gas-phase reaction Ba(Me-amd)2 + H2O → Ba(OH)(Me-amd) + HMe-amd, Me-amd: N,N'-dimethylacetamidinato by ωB97M-V//PBE0-D3(BJ) (remark: not checked against measurements; the saddle lies below the separated products; the reactants first form a complex; the barrier from the reactants' complex may be much higher) → Gibbs free energy of activation at 298 K and 1 bar (one step, relative to separated reactants) -29 kJ mol⁻¹, Gibbs free energy of activation at 500 K and 1 bar (one step, relative to separated reactants) 0.0 kJ mol⁻¹, Gibbs free energy of activation at 700 K and 1 bar (one step, relative to separated reactants) 30 kJ mol⁻¹